DFT results

PBEsol predicts that B2NP (space group P3m1) has a volume of 8.7 Å³/atom.
r²SCAN+D4 gives InSbSe3 (space group R3m) a hole mass (harmonic mean over directions) of 0.402 m_e.
PBE gives a sheet of In8Se4Te3S a formation energy of -0.45 eV/atom.
PBEsol predicts that a substitutional manganese impurity at the iron site in lithium iron(III) oxide (space group I4_1/amd) (1 in 8) has a density of states within about 0.4 eV of the Fermi level of 0.528 states/eV per atom, a spin polarisation near the Fermi level of -45.78 %, a net spin moment of the cell of 25.47 μB and a largest spin moment on one atom of 3.512 μB.
SCAN gives the (001) scheelite-type silver perrhenate surface (11.3 Å film) an ionization potential of 7.35 eV.
PBE predicts that the (010) MgCd3O4 surface (space group Cm) (5.3 Å film) has an ionization potential of 5.70 eV.
PBEsol predicts that VHfZrNbO8 (space group I-4) has a volume of 10.6 Å³/atom.
PET-OMat-S (machine-learned potential) gives PdNiGeSi (space group Pmc2_1) (remark: without LO-TO splitting) a highest zone-center phonon of 346 cm-1.